Computed values

HSE06 predicts that the N<sub>O</sub> defect (2-fold site) in orthorhombic nickel metavanadate in Amm2, No. 38 (doped with 4.17% nitrogen) (remark: doubtful) has a theoretical largest E<sub>g</sub> near the Fermi energy of 1.591 eV.